Calculated properties

We ran dielectric-dependent PBE0 on an Al₀.₅Y₀.₅O₁.₂₉N₀.₁₄ gate dielectric on Ge (remark: a learned potential made the glass; this method failed its lab check) and found that its calculated insulator bandgap Eg is 5.481 eV. When an Y₀.₉Si₀.₁O₁.₅₅ gate dielectric on ML MoS₂ is calculated with dielectric-dependent PBE0 (remark: a learned potential made the glass; this method failed its lab check), the calculated insulator bandgap Eg is 6.023 eV. We ran dielectric-dependent PBE0 on an InTaO₄ gate dielectric on ML MoS₂ (remark: a learned potential made the glass; this method failed its lab check) and found that its calculated insulator bandgap Eg is 4.713 eV. When a Nb₀.₉Y₀.₁O₂.₄ gate dielectric on InAs is calculated with dielectric-dependent PBE0 (remark: a learned potential made the glass; this method failed its lab check), the calculated insulator bandgap Eg is 5.512 eV.